PET-OMAD-S (machine-learned potential) run on orthorhombic ordered Be₂Hf₀.₇₅Zr₀.₂₅ [Fmmm] finished: ΔH_f = -0.16 eV atom⁻¹
hybrid DFT (HSE06) run on hexagonal Ni2 Sn1 Zr1 [P6₃/mmc] (remark: doubtful: it includes the strain energy of another functional's geometry) finished: ΔH_f = -0.58 eV atom⁻¹
r²SCAN+SOC run on tetragonal Al1 Cu1 Pt2 [I4/mmm] finished: ΔH_f = -0.73 eV atom⁻¹
DFT (LDA) run on rhombohedral P1 Te2 Ti2 [R3̄m], atomically thin sheet, 1L (remark: doubtful: it includes the strain energy of another functional's geometry) finished: ΔH_f = -0.93 eV atom⁻¹
PET-OMAD-S (machine-learned potential) run on Hf3Nb3Pd4Al6 [Amm2] finished: ΔH_f = -0.41 eV atom⁻¹
vdW-DF-C09 run on orthorhombic Ge5 Se5 Sn2 Te2 [Imm2] (remark: doubtful: it includes the strain energy of another functional's geometry) finished: ΔH_f = -0.28 eV atom⁻¹
DFT (r2SCAN) run on monoclinic ordered LaAs₀.₆P₀.₂Sb₀.₂ [Cm] (remark: doubtful: it includes the strain energy of another functional's geometry) finished: ΔH_f = -1.76 eV atom⁻¹
DFT (LDA) run on monoclinic Cu1 Ir1 S2 [C2/m] (remark: doubtful: it includes the strain energy of another functional's geometry) finished: ΔH_f = -0.31 eV atom⁻¹
r²SCAN+SOC run on tetragonal hafnium monosulfide [I4₁md] (remark: doubtful: it includes the strain energy of another functional's geometry) finished: ΔH_f = -1.68 eV atom⁻¹
MACE-MPA-0+D3(BJ) (machine-learned potential) run on hexagonal Na3 P2 Sb1 Sr3 [P6̄2m] finished: ΔH_f = -0.85 eV atom⁻¹
hybrid DFT (HSE06) run on tetragonal Al4 Cu1 Ti5 [P4/mmm] (remark: doubtful: it includes the strain energy of another functional's geometry) finished: ΔH_f = -0.36 eV atom⁻¹
hybrid DFT (HSE06) run on In4AlGa3N2As6 [Cm] (remark: doubtful: it includes the strain energy of another functional's geometry) finished: ΔH_f = -0.28 eV atom⁻¹
hybrid DFT (HSE06) run on pseudowollastonite-type strontium metasilicate (remark: doubtful: it includes the strain energy of another functional's geometry) finished: ΔH_f = -3.13 eV atom⁻¹; vs experimental value: formation enthalpy = -1633.9 kJ/mol (298 K)
PBEsol+D3(BJ) run on monoclinic Cd1 Ge1 K2 S2 Se2 [C2] (remark: doubtful: it includes the strain energy of another functional's geometry) finished: ΔH_f = -0.93 eV atom⁻¹
r²SCAN+D3(BJ) run on AuPS2 [Pm] finished: ΔH_f = -0.21 eV atom⁻¹
revTPSS run on monoclinic Al1 Cr1 Se3 [P2₁/m] (remark: doubtful: it includes the strain energy of another functional's geometry) finished: ΔH_f = -0.68 eV atom⁻¹